Simulation summary

A neutral O monovacancy (V_O) (next to 4 Mg and 2 Zn) in ordered Mg₀.₇₅Zn₀.₂₅O in Pm3̄m, No. 221 (periodic cell with 32 atoms) was studied in PBE0, where its theoretical widest gap near the Fermi level equals 3.860 eV and its theoretical gap between filled and empty levels equals 3.860 eV.